CoB (cobalt monoboride), thin (010)-oriented layer, about 11 Å thick, with Al for the outermost B by RPBE → WF 2.97 eV